Computed values

NiGe (space group Pm-3m) / PBEsol / density 8.669 g/cm³ / mean distance to the nearest neighbour 2.537 Å / lattice constant a 2.930 Å / mean distance from the Ge site to its 8 nearest neighbours 2.537 Å
tetragonal ordered Cd0.8Zn0.2Se (space group I-4m2), uniaxial strain ∥ [001]: +1.6% / r2SCAN / mean transverse strain -0.662 %